Q: What does PBEsol give for monoclinic SnCuAg2 (P2_1/m) (+1% [001] uniaxial strain)?
A: The distance from Cu to its farthest first-shell neighbor is 3.056 Å and the avg. transverse strain εT is -0.405 %.

Q: What does r²SCAN give for orthorhombic Sn2NiCu5 (Amm2) (-3% (010) biaxial strain)?
A: The distance from Cu to its farthest first-shell neighbor is 3.073 Å and the strain perpendicular to the (010) plane is 4.516 %.

Task: estimate the PBEsol result for monoclinic dicopper tin trisulfide (+1% (001) biaxial strain).
Answer: distance from Cu to its farthest first-shell neighbor 2.311 Å and strain perpendicular to the (001) plane -0.801 %

Task: estimate the PBEsol result for CuSbS2 (Pnma) (+1% uniaxial strain along [001]).
Answer: distance from Cu to its farthest first-shell neighbor 2.289 Å and avg. transverse strain εT -0.289 %

Task: estimate the PBE result for orthorhombic CuK2As (Cmcm) (at a pressure of 3 GPa).
Answer: distance from Cu to its farthest first-shell neighbor 2.335 Å and volume change -10.63 %

Task: estimate the r²SCAN result for orthorhombic Cu4NbTi (Amm2) (-1% (001) biaxial strain).
Answer: distance from Cu to its farthest first-shell neighbor 2.864 Å and strain perpendicular to the (001) plane 1.149 %

Task: estimate the PBEsol result for orthorhombic CuNa3O2 (Ibam) (-0.8% (001) biaxial strain).
Answer: distance from Cu to its farthest first-shell neighbor 1.865 Å and strain perpendicular to the (001) plane 0.527 %

Q: What does PBEsol give for orthorhombic CuNiCo (Imm2) (+1.5% (100) biaxial strain)?
A: The distance from Cu to its farthest first-shell neighbor is 2.513 Å and the strain perpendicular to the (100) plane is -0.968 %.

Q: What does PBE give for monoclinic Cu2Pt (C2/m) (+2% (001) biaxial strain)?
A: The distance from Cu to its farthest first-shell neighbor is 2.799 Å and the strain perpendicular to the (001) plane is -1.777 %.

Task: estimate the PBEsol result for Cu4In3AlO8 (C2/m) (+1.5% biaxial strain in the (001) plane).
Answer: distance from Cu to its farthest first-shell neighbor 1.882 Å and strain perpendicular to the (001) plane -1.496 %

Q: What does PBEsol give for Cu6Al5 (C2/c) (+2% biaxial strain in the (001) plane)?
A: The distance from Cu to its farthest first-shell neighbor is 2.681 Å and the strain perpendicular to the (001) plane is -2.436 %.

Task: estimate the rev-vdW-DF2 result for monoclinic WCu2S2Se2 (P2) (+3% [010] uniaxial strain).
Answer: distance from Cu to its farthest first-shell neighbor 2.840 Å

Task: estimate the r²SCAN result for In3Cu5O4 (Cm) (at 1.5 GPa).
Answer: distance from Cu to its farthest first-shell neighbor 1.875 Å and volume change -1.998 %